First-principles data

Within SevenNet-0 (machine-learned potential), a (11-20) slab of trigonal In₃Pd₄Mg₂ (P-3m1) (9.1 Å slab) is found to have a γ_surf of 0.7 J/m2.
A (111) slab of cubic In₂Ti₆N (Fm-3m) (9.5 Å slab) was studied in HSE06 hybrid DFT (remark: doubtful: it includes the strain energy of another functional's geometry), where its γ_surf equals 1.8 J/m2.
Within r2SCAN+SOC, a (10-10) slab of trigonal TiWC₂ (P31m) (14.8 Å slab) is found to have a γ_surf of 1.7 J/m2.
The (0001) surface of Pd8AuSn6 (R-3) (10.9 Å film) was studied in HSE12s (remark: doubtful: it includes the strain energy of another functional's geometry), where its γ_surf equals 0.7 J/m2.